First-principles data

gaseous WCl5(NCO)⁺, doublet, cation of: pentachloro(isocyanato)tungsten / ωB97X-D3(BJ) / largest ∠Cl–W–N: 169 degrees